Compound, Symmetry, Functional, Remark, Magnetic moment [μB/atom]
Mg4HfN4, "P-3, No. 147", r²SCAN, -, 0.0
ScAl2N3, "P3m1, No. 156", r²SCAN, the magnetic order is undecided, 0.0
CuRu2OI6, "Cm, No. 8", r²SCAN+rVV10, the magnetic order is undecided, 0.1
LaF3, "P63/m, No. 176", r²SCAN, -, 0.0
MgSc2Te4, "C2/m, No. 12", r²SCAN+rVV10, -, 0.0
Cd2NiO3, "P-3m1, No. 164", r²SCAN+U, -, 0.0
MnZrGeN3, "Pm, No. 6", r²SCAN, -, 0.0
PtSnF7, "C2/c, No. 15", r²SCAN+rVV10, -, 0.0
Ta11Au2C9, "R3m, No. 160", r²SCAN, -, 0.0
WTe, "P63/m, No. 176", r²SCAN, -, 0.0
monoclinic CuO, C2/c, HSE06, -, 0.0
NiGaSbS4, "P4122, No. 91", r²SCAN+rVV10, -, 0.0
Zr2Ir5AlB2, P4/mbm, r²SCAN, -, 0.0
Ru15O32, "Fmmm, No. 69", r²SCAN, -, 0.0
Sc2B3N5, "P21/c, No. 14", r²SCAN, -, 0.0
BiCoMn2O6, "P21/c, No. 14", r²SCAN+U+rVV10, the magnetic order is undecided, 0.0
fluorite-type CoSi2, Fm-3m, PBEsol, -, 0.0
BaFe4Sb12, "Im-3, No. 204", r²SCAN, -, 0.0
TiRu2P3, Pmn21, r²SCAN+rVV10, the magnetic order is undecided, 0.0
Sc6Os7Al16, "Fm-3m, No. 225", r²SCAN, -, 0.0
EuNi3N3, Pmm2, r²SCAN, the magnetic order is undecided, 0.6
KNaBaMgI6, "Cc, No. 9", r²SCAN, -, 0.0
K4FeTe3, "P213, No. 198", r²SCAN, -, 0.0
Ca3Sb, C2/m, r²SCAN, the magnetic order is undecided, 0.0